Simulation summary

| formula | symmetry | case | theory | remark | result |
|---|---|---|---|---|---|
| bare InP(110) | - | O atom (bonded to H and C; donating an H bond to O) of intact adsorbed acetylacetone (enol), coverage 0.68 per nm² | r2SCAN+rVV10 | - | d_O-H 1.02 Å; d_O-C 1.32 Å; H-to-acceptor separation in the H bond donated to oxygen 1.52 Å; vertical position with respect to the top non-H surface atom prior to adsorption 1.5 Å |
| Li$_{2}$AgPb | F$\bar{4}$3m | r2SCAN structure | PBEsol + Boltzmann transport with a constant mean free path | the same calculation in r2SCAN missed its lab check | apparent carrier density 1/(e·abs(⟨R$_{H}$⟩)) at 295 K 2.67 ×10²² cm⁻³; Hall-effect mobility at 295 K per nm of carrier mean free path 1.81 cm²/Vs |
| otherwise H-passivated Si(001)-2×1 surface | - | reaction Br* + H* → HBr(g) (recombinative desorption) at the two atoms of one dimer (Ge-Br and Ge-H), 2.36 nm² cell | r2SCAN+rVV10 | this method missed its lab check on barriers; the saddle may be that of another motion | activation energy 2.05 eV; activation energy of the reverse reaction starting from the adsorbed products 0.05 eV; effective energy barrier including the desorption step (largest climb from any state to any later state) 2.40 eV |
| Pt(111) slab, initially bare, with O surface coverage of 3.7 atoms per square nanometre | - | 0.80 nm² cell | r2SCAN+rVV10 | r2SCAN+rVV10's magnetism here may be an artefact; this method missed its lab check on level shifts | Φ 5.97 eV; Φ(modified) − Φ(unmodified) 0.18 eV |
| gaseous GaH3(NMe3)⁻ | - | doublet, in loosely held pieces, anion of: trihydrido(trimethylamine)gallium | ωB97X-D3(BJ) | the ion is at best metastable | shortest d(Ga–H) 1.615 Å; internuclear separation R(Ga–N) 4.888 Å |
| vapor-phase ligand metathesis of SnCl$_{4}$ with AlH$_{3}$ giving SnHCl$_{3}$ and AlH$_{2}$Cl | - | - | collision theory for hard spheres 5 Å across | not checked against measurements; no saddle was found, and the real rate may be far lower | base-10 logarithm of an upper limit to the limiting high-pressure rate constant k$_{∞}$ in cm³ molecule⁻¹ s⁻¹ at 100 °C -9.4; base-10 logarithm of an upper limit to the limiting high-pressure rate constant k$_{∞}$ in cm³ molecule⁻¹ s⁻¹ at 200 °C -9.3; base-10 logarithm of an upper limit to the limiting high-pressure rate constant k$_{∞}$ in cm³ molecule⁻¹ s⁻¹ at 300 °C -9.3; base-10 logarithm of an upper limit to the limiting high-pressure rate constant k$_{∞}$ in cm³ molecule⁻¹ s⁻¹ at 400 °C -9.2 |
| amorphous In-Ga-Zn-O (In:Ga:Zn = 4:2:3) | - | O atom (bonded to 1 Ga and 2 Zn; 2.89 Å from the defect) at interstitial H (charge -1; as a hydroxyl; nearest metals Zn at 2.3 Å, Ga at 2.5 Å, Zn at 2.6 Å, In at 2.8 Å and Zn at 2.9 Å) | r2SCAN | not checked against measurements; a learned potential made the glass; it may ionize in a larger cell; metals trap two of the electrons, and in HSE06 such forms are almost never as stable as charge +1; includes a lasting rearrangement of the glass; without the cell's charged background, about 0.2 eV higher per unit of positive charge; with the core hole its sign may differ | O 1s binding energy shift in the initial-state approximation, relative to the O mean in the pristine film -0.88 eV; change in the atom's initial-state O 1s binding energy on introducing the defect -0.50 eV |
| thermal ALD of NiAl on Al/Ni-terminated NiAl(110) from NiCl2, then AlI3, then H2 | - | doses: 10 Pa for 2 s then 100 Pa for 10 s then 100 Pa for 10 s, with 5 s purges | a mean-field microkinetic model on r2SCAN+rVV10//rev-vdW-DF2 (worse than guessing on published processes) | this model missed its lab check; growth from the precursor alone may be false; no growth of NiAl, with solid NiCl2 favoured; that may be false, as this functional puts deposition too far uphill; not yet steady | net number of Al atoms deposited per unit area per cycle at 100 °C 0.00 atoms/nm²; net number of Ni atoms deposited per unit area per cycle at 100 °C 0.016 atoms/nm² |
| substitutional defect Zr_W in an unsupported 2H-WSe$_{2}$ sheet one monolayer thick | - | - | HSE06 | - | charge state with the lowest formation energy at midgap E$_{F}$ -1 e; maximum stable defect charge q$_{max}$ 0.00 e; lowest thermodynamically stable charge state -2 e |
| HCl adsorbate on the aluminum-terminated (001) face of θ-CuAl$_{2}$ | - | - | RPBE//rev-vdW-DF2 | the same calculation in rev-vdW-DF2 missed its lab check on binding energies; some starts fell apart, so it may be short-lived | adsorption Gibbs free energy ΔG$_{ads}$(T, p) at T = 200 °C and p = 10 Pa, harmonic approximation 0.91 eV; adsorption Gibbs free energy ΔG$_{ads}$(T, p) at T = 300 °C and p = 10 Pa, harmonic approximation 1.10 eV; adsorption Gibbs free energy ΔG$_{ads}$(T, p) at T = 400 °C and p = 10 Pa, harmonic approximation 1.30 eV |
| interstitial F at the Σ5 (210)[001] symmetric tilt grain boundary in fluorite NiSi$_{2}$ | - | one solute atom per 1.30 nm² | r2SCAN | not checked against measurements | segregation energy at the most stable site, relative to an interstitial site in bulk NiSi$_{2}$ (negative = favourable) -2.13 eV |
| vacuum-separated ZrO$_{2}$ (001) slab containing 8 cation planes and constructed from the tetragonal structure (space group P42/nmc) | - | indexed on a 3.6 × 3.6 × 5.2 Å cell, bare | r2SCAN+rVV10 | not checked against measurements; the k-mesh can miss a band edge | depth of the bulk conduction band minimum below the mean vacuum level of the two faces 3.57 eV |
| H interstitial near the SiO$_{2}$/4H-SiC(1$\bar{1}$00) interface | - | 2.9 Å into the 4H-SiC from interface 1, bonded to 1 C + 1 Si at charge +1, bonded to 3 Si at charge -1 | HSE06 | one site in one model; a metastable level; its depth differs with its charge; this method missed its lab check | thermodynamic charge-state transition energy (0/-1) measured from the valence band top of 4H-SiC 1.32 eV; depth of the 0/-1 charge transition level below the conduction band edge of 4H-SiC 1.81 eV; 0/-1 CTL referenced to the VBM of amorphous SiO$_{2}$ 3.47 eV; depth of the (0/-1) defect level below the conduction band edge of amorphous SiO$_{2}$ 4.00 eV |
| splitting of Co(CO)$_{3}$(NO)* into co-products Co(CO)$_{2}$(NO)* and CO* on the (0001) face of cobalt | - | - | r2SCAN+rVV10//rev-vdW-DF2 | the same calculation in rev-vdW-DF2 missed its lab check; its magnetic state may differ from rev-vdW-DF2's; it probably has a faster way to split; no saddle, as the path falls straight to the products; the top lies below the separated reactants or products | apparent activation energy along the proposed path, relative to the reactant in the gas phase -2.86 eV |
| molybdenite (molybdenum(IV) sulfide) | P6$_{3}$/mmc | Na in an interstitial position | DD-RSH-CAM + a hydrogenic model with r2SCAN's band mass | a lower state may be missing; this method missed its lab check | (+1/0) donor level above the valence band 1.38 eV; (+1/0) donor level below the conduction band 0.09 eV |
| C$_{2}$H$_{5}$* dissociation to C$_{2}$H$_{4}$* + H* on the CoSi$_{2}$(110) surface exposing both Co and Si | - | - | RPBE//rev-vdW-DF2 | not checked against measurements | ΔE$_{rxn}$ (species adsorbed separately) 0.00 eV |